Calculated properties

According to binary-encounter-Bethe (BEB) theory on G0W0 levels//ωB97X-D3(BJ), gaseous OsO3 (name: osmium trioxide) (remark: not checked against measurements) has a total EI cross section (100 eV) of 8.84 Å², a total EI cross section (200 eV) of 7.65 Å², a total EI cross section (500 eV) of 4.83 Å² and a total EI cross section (1000 eV) of 3.01 Å².